We ran PBEsol + Landauer transport on interstitial-C-containing asymmetric Σ27 GB in bcc Mo, planes (1 -4 1)/(-11 -4 5), misorientation angle 35.4° (number 64 of 67 candidate sites, most stable first, ranked by a machine-learned force field, solute areal density 0.79 nm⁻²) (remark: the same calculation in r2SCAN missed its lab check on pure metals' clean boundaries) and found that its added area-specific resistance vs. the undoped boundary is 0.030 fΩ m², its Sharvin-corrected specific resistance is 0.938 fΩ m², its ⟨R⟩ for electrons impinging from the (1 -4 1) grain is 54.5 %, its ⟨R⟩ for electrons impinging from the (-11 -4 5) grain is 53.8 % and its Landauer conductance per unit area is 0.5773 ×10¹⁵ S/m².